First-principles data

LDA on r2SCAN+rVV10 geometries run on polar o-phase (Pca21) HfO2 (100) film with 6 layers of metal ions and vacuum on both sides, clean 1×2 slab, polar direction c, 1 V_O and 2 substitutional In on Hf sites per 51 Å² cell, dopants in cation layer 1 (surface) (remark: not checked against measurements; the doped film is only metastable) finished: solution energy (taking up bixbyite In2O3 and giving off monoclinic HfO2) = 0.023 eV per In, change on doping in the vacuum-level step (face near the dopants minus far face) = -0.12 eV